Simulation summary

Compound  Space group  Method  Minimum nearest-neighbour distance for Pt [Å]
La2ZnPtO6  P21/c  PBEsol  2.020
PtCu  C2/m  r2SCAN  2.633
TiPtO4  C2/m  rev-vdW-DF2  2.034